[PBEsol] In2GaYN4 (space group Pm), 1.5 GPa: electron effective mass m* = 0.12 m_e